low-cristobalite SiO2(101) (single-silanol coverage: 4.9 nm⁻²), band of the bend of OH bonded to Si (the higher in wavenumber of 2 such; one mode per cell) at the reacting site after the step O-H* + SiMe3(OMe) → O-SiMe2(OMe)* + CH4, 1.6 nm² cell | GGA-PBEsol (remark: not checked against measurements; the product may have lower forms) | IR intensity per cell with the field normal to the surface: 4.8 km/mol